Cu2NiIr (No. 99) by SevenNet-l3i5 (machine-learned potential) -> shear modulus (Hill average) 56.71 GPa, Young's modulus (Hill average) 150.9 GPa, elastic constant C11 260.7 GPa, elastic constant C12 85.44 GPa, elastic constant C13 126.4 GPa, elastic constant C33 160.0 GPa